PBEsol run on TiTe₃ in P4/mmm, tetragonal, +2% biaxial strain parallel to (110), zero out-of-plane strain (remark: doubtful) finished: E_strain = 9.966 meV atom⁻¹